Within GGA-PBE, monoclinic MgZnW2O8 [P2] (+3% biaxial strain parallel to (001)) is found to have a static k value of 19.1.